Task: estimate the r²SCAN+rVV10 result for the (11-20) surface plane of Ge2SiC (space group P3m1) (5.3 Å slab) (remark: doubtful: it includes the strain energy of another functional's geometry).
Answer: γ_surf 1.16 J m-2

Task: estimate the DFT-PBE result for Li2CuMoWO8 (space group P1).
Answer: maximum site-projected spin moment 0.592 μB

Q: What does DFT-r2SCAN give for layered LiCoO2 (space group R-3m)?
A: The calculated energy band gap is 1.91 eV.

Q: What does DFT-PBEsol give for CaZnC2O6 (space group R-3)?
A: The ω_max(Γ) of the simulation cell is 1413 cm⁻¹ and the mixing energy relative to CaCO3 and ZnCO3 in the R-3c structure is 0.967 meV/atom.

Q: What does DFT-PBEsol give for the (100) surface plane of rutile-type ZrO2 (7.4 Å slab)?
A: The E_vac − E_VBM is 7.31 eV.

Q: What does DFT-HSE06 give for the (11-20) surface of CdHgTe2 (space group P3m1) (4.6 Å film)?
A: The conduction band minimum below the vacuum level is 3.26 eV.

Q: What does RPBE give for Fe incorporated on the Pd sublattice in PdCd3 (space group Pm-3m) (site fraction 1/8) (remark: doubtful)?
A: The total spin magnetic moment of the cell is 2.52 μB.

Q: What does DFT-r2SCAN give for the (010) surface plane of InGaS2Te (space group Imm2) (15.0 Å slab)?
A: The γ_surf is 0.45 J m-2.

Q: What does DFT-PBEsol give for the (010) surface plane of TiGeSi (space group Fdd2) (8.6 Å slab)?
A: The N(E) within ~0.2 eV of E_F is 0.886 states/eV per atom.

Task: estimate the DFT-PBEsol result for La2Zn6Sn3 (space group P-62m).
Answer: formation energy -0.38 eV per atom

Q: What does DFT-r2SCAN give for the (100) surface plane of TaVO5 (space group Pmn21) (3.8 Å slab)?
A: The conduction band minimum below the vacuum level is 4.62 eV.

Task: estimate the DFT-PBE result for a neutral In antisite on the Ag site (next to 8 Ag and 4 In) in Ag6InSn (space group P4/mmm) (32-atom simulation cell, with respect to the elemental phases) (remark: doubtful).
Answer: E_form 0.25 eV

Task: estimate the PBE+D3(BJ) result for the (100) surface plane of KAgTe (space group P4/nmm) (9.4 Å slab) (remark: doubtful: it includes the strain energy of another functional's geometry).
Answer: γ_surf 0.48 J m-2

Q: What does PW91 give for the (11-20) surface plane of ordered PbS0.2Se0.4Te0.4 (space group R3m) (4.4 Å slab) (remark: doubtful: it includes the strain energy of another functional's geometry)?
A: The γ_surf is 0.23 J m-2.

Q: What does HSE06@PBE give for the (10-10) surface of w-BN (space group P63mc) (13.2 Å film)?
A: The calculated energy band gap is 5.31 eV.
Experimentally, bulk BN (phase not stated) has a band gap of 6.0 eV (indirect).

Q: What does SevenNet-0+D3(BJ) (machine-learned potential) give for a 2D sheet of BiInTe3 (space group C2/m) (thickness of 2 layers)?
A: The cleavage energy is 0.46 J m-2.

Q: What does DFT-PBE give for ordered Si0.875Ge0.125 (space group P-43m)?
A: The ω_max(Γ) of the simulation cell is 494.9 cm⁻¹.

Task: estimate the DFT-PBEsol result for the (11-20) surface of GaAl4As4Sb (space group R3m) (4.1 Å film).
Answer: γ_surf 0.60 J m-2

Task: estimate the RPBE result for Lu3NbO7 (space group Cmcm) (remark: doubtful: it includes the strain energy of another functional's geometry).
Answer: formation energy -3.14 eV per atom

Q: What does DFT-PBEsol give for the (100) surface plane of ordered Mg0.6Zn0.4O (space group C2/m) (13.0 Å slab)?
A: The conduction band minimum below the vacuum level is 3.97 eV.

Task: estimate the DFT-r2SCAN result for a neutral Se vacancy defect in a sheet of ordered GeS0.5Se0.5 (32-atom supercell) (remark: doubtful).
Answer: conduction band minimum below the vacuum level 3.67 eV

Q: What does r²SCAN+D4 give for the (10-10) surface plane of wurtzite MgTe (space group P63mc) (15.8 Å slab)?
A: The E_vac − E_VBM is 6.06 eV.

Task: estimate the DFT-PBE result for Sn substituting for Al (site 2 of 2) in Al2GaP3 (space group P3m1) (1 in 8).
Answer: energy of substitution 2.09 eV

Task: estimate the PBE+D3(BJ) result for LaYGeI2 (space group P2/m).
Answer: average volume per atom 34.1 Å3/atom